Calculated properties

With DFT (PBEsol), we obtain for VCoNi2 in P4/mmm (remark: doubtful: the cell and its end members may not have kept one structure) a mixing energy relative to VCo₃ and VNi₃ in the Pm-3m structure of -36.84 meV atom⁻¹.